Compound, Space group, Case, Theory, Remark, Result
tetragonal Au₂Cu, "I4/mmm, No. 139", -, r²SCAN, -, average volume per atom 15.6 Å^3/atom
monoclinic La₄SbAs₂Te, "P2/m, No. 10", "point defect Br_{Te}, 1 in 4", r²SCAN, -, N(E) within ~0.4 eV of E_F 0.343 states/eV per atom
Ti₂GaC MAX phase(101̄0) surface, "P6₃/mmc, No. 194", 10.5 Å film, PBEsol, -, N(E) within ~0.2 eV of E_F 0.648 states/eV per atom
tetragonal PtCu₂Al(100) surface, "I4̄m2, No. 119", 3.7 Å film, HSE06, doubtful: it includes the strain energy of another functional's geometry, surface energy σ 1.56 J/m²
orthorhombic YPd₃Au₄, "Immm, No. 71", -, PET-OMAD-S (machine-learned potential), -, E_form -0.47 eV/atom
IrRh2Ni2Al5, R3m, -, BLYP, doubtful: it includes the strain energy of another functional's geometry, E_form -0.83 eV/atom
hexagonal aluminum monoselenide (AlSe), "P6₃mc, No. 186", "two-dimensional crystal, 4 layers", HSE06@PBE, -, VBM depth below vacuum 5.77 eV
tetragonal MgCd₂ZnSe₄, "P4̄2m, No. 111", "point defect v_{Se}⁰, 32-atom cell, from the pure elements", LDA, doubtful: it includes the strain energy of another functional's geometry, defect formation energy 3.16 eV
monoclinic GaAl₃As₄, "Cm, No. 8", "point defect Ge_{Ga} (site 1 of 2), 1 in 4", HSE06, doubtful: it includes the strain energy of another functional's geometry, ΔE_sub 1.73 eV
tetragonal MgSc₃Pd₂(110) surface, "P4/mmm, No. 123", 4.7 Å film, PBEsol, -, work function Φ 3.56 eV
trigonal ZrTaSe₂Te₂, "P3̄m1, No. 164", -, optB88-vdW, -, N(E) within ~0.4 eV of E_F 0.413 states/eV per atom
tetragonal Nb₃Se₂, "I4/mmm, No. 139", "two-dimensional crystal, 3 layers", r²SCAN, -, N(E) within ~0.2 eV of E_F 0.363 states/eV per atom
rhombohedral SrPbH₆, "R3̄, No. 148", -, r²SCAN-L, -, optical reflectivity at a wavelength of 589 nm 29.40 %; refractive index n (λ = 589 nm) 3.229; absorption index k at 589 nm 0.641; refractive index n (λ = 193 nm) 1.855; absorption index k at 193 nm 1.638
tetragonal Sr₄Mg₃, "I4/mmm, No. 139", -, LDA, without LO-TO splitting, highest Γ-point phonon frequency 188 cm⁻¹
monoclinic KNa₂PO₃S, "Cm, No. 8", "point defect Sb_{S}, 1 in 4", r²SCAN+D3(BJ)-ATM, -, net spin magnetic moment per cell 1 μB; largest on-site spin moment 0.292 μB
BaVO2H, P4/mmm, -, r²SCAN, -, unit-cell parameter a 4.005 Å; c-axis length 3.895 Å